Computed values

Formula, Symmetry, Case, Theory, Remark, Result
Nb₂PbO₆, No. 12, -, r2SCAN+rVV10, -, mean electron effective mass 0.99 electron masses
YZn2Si, Amm2, -, hybrid DFT (HSE06), doubtful: it includes the strain energy of another functional's geometry, formation energy -0.40 eV per atom
BaCdF4, Cmcm, -, hybrid DFT (HSE06), -, computed smallest direct gap 5.794 eV
orthorhombic tridymite (SiO2), C2221, +2% biaxial strain in the (100) plane, PET-OMAD-S+D3(BJ) (machine-learned potential), -, "energy relative to the unstrained cell 3.131 meV/atom; mean in-plane stress, positive in tension 1.690 GPa"
InGa3SbAs3, Amm2, -, DFT (r2SCAN), -, longest distance from Ga to its first shell of neighbours 2.646 Å
Al₄GaAs₃N₂, No. 160, -, DFT-LDA, -, density of states within about 0.2 eV of the Fermi level 0.097 states/eV per atom
Zn₂BeHgS₂Se₂, No. 3, +4.5% shear deformation between [001] and [010], DFT (r2SCAN), -, energy relative to the unstrained cell 5.141 meV/atom; shear stress 1.741 GPa
BaAuSn, P63/mmc, -0.75% biaxial strain in the (11-20) plane, hybrid DFT (HSE06), -, computed band gap 0.00 eV